Computed values

With r²SCAN, we obtain for Y3Sc2Mg in P4/mmm a per-atom electron population of the occupied Y(4d) states of 2.3, a mean energy of the filled yttrium 4d states measured from the Fermi level of -1.05 eV, a per-atom electron population of the occupied Sc(3d) states of 1.7 and a mean energy of the filled scandium 3d states measured from the Fermi level of -0.81 eV.
Calculations on AuIrS2 in C2/c with r²SCAN yield a per-atom electron population of the occupied Au(5d) states of 9.6, a centroid of the occupied Au 5d PDOS (E_VBM = 0) of -3.49 eV, a per-atom electron population of the occupied Ir(5d) states of 7.6, a centroid of the occupied Ir 5d PDOS (E_VBM = 0) of -2.95 eV, a per-atom electron population of the occupied S(3p) states of 4.4 and a centroid of the occupied S 3p PDOS (E_VBM = 0) of -4.67 eV.